Calculated properties

At the LAK on r²SCAN geometries level, cubic SiC (3C, F-43m) doped with 4.5×10²⁰ cm⁻³ Al (0.926% of the C sites) (periodic array of neutral dopants, at the undoped r2SCAN lattice, no spin-orbit coupling) (remark: not checked against measurements) shows a dopant scattering potential for holes (rms matrix element times cell volume, between states 0.48 Å⁻¹ apart and 0.05 eV from the band edge) of 81 eV Å³.